{"compound": "RhNiCo2Ru2", "space_group": "#25", "method": "optPBE-vdW", "remark": "doubtful: it includes the strain energy of another functional's geometry", "energy of mixing from RuCoNi and RuCoRh in the Pmm2 structure [meV/atom]": 5.606}